At the harmonic transition-state theory on rev-vdW-DF2 level, the reaction MoCp2* + O* → Mo(cyclo[CCHCHCHCH])(Cp)* + OH* on Mo(111) (remark: this method missed its lab check on barriers; a lower minimum than the products' lies just after the saddle) shows a base-10 logarithm of the per-site reverse rate constant in s⁻¹ at 300 °C and unit coverages of 8.2.

According to harmonic transition-state theory on rev-vdW-DF2, the reaction MoH2(Cp)* → MoH(Cp)* + H* on Si-terminated tetragonal MoSi2(112) (remark: this method missed its lab check on barriers) has a base-10 logarithm of the per-site reverse rate constant in s⁻¹ at 300 °C and unit coverages of 4.4.

According to harmonic transition-state theory on r2SCAN+rVV10//rev-vdW-DF2, the reaction RuO(cymene)* → Ru(cymene)* + O* on Ru(10-15) (cymene: p-cymene) (remark: the same calculation in rev-vdW-DF2 missed its lab check on barriers; the barrier may be far too high, as the path may not begin at the reactant's lowest pose) has a base-10 logarithm of the per-site reverse rate constant in s⁻¹ at 300 °C and unit coverages of 2.1.

At the harmonic transition-state theory on optB88-vdW//rev-vdW-DF2 level, the reaction NH3* + Cl* → NH2* + HCl* on Rh(111) precovered with 4.0 Cl per nm² (1.01 nm² cell) (remark: the same calculation in rev-vdW-DF2 missed its lab check on clean surfaces' barriers; an adsorbed state may be short-lived; only an estimate, as no saddle converged) shows a base-10 logarithm of the per-site reverse rate constant in s⁻¹ at 300 °C and unit coverages of 10.5.